DFT results

Ti3Ge3Sb2S (Cmme), (001) surface by DFT-r2SCAN => work function Φ 5.01 eV
LaB2N3 (P6/mmm) by HSE06+D3 => E_f -1.05 eV atom⁻¹
Rb3Cu8S6 (C2/m) by DFT-PBE => E_f -0.49 eV atom⁻¹
Ho2Ni2In (Cmmm) by DFT-r2SCAN => E_f -0.57 eV atom⁻¹